Simulation summary

1. BN (F-43m), interstitial N, in its lowest form at each charge: hybrid DFT (HSE06) (remark: not checked against measurements) lowest principal value of the elastic dipole (positive if it expands the crystal) (charge -1, Fermi level at the valence band top) 18.1 eV, middle principal value of the elastic dipole (positive if it expands the crystal) (charge -1, Fermi level at the valence band top) 18.1 eV, highest principal value of the elastic dipole (positive if it expands the crystal) (charge -1, Fermi level at the valence band top) 49.9 eV
2. hexagonal close-packed titanium, vanadium at a substitutional site: RPBE (remark: the same calculation in PBEsol missed its lab check) lowest principal value of the elastic dipole (positive if it expands the crystal) -2.7 eV, middle principal value of the elastic dipole (positive if it expands the crystal) -2.7 eV, highest principal value of the elastic dipole (positive if it expands the crystal) -2.3 eV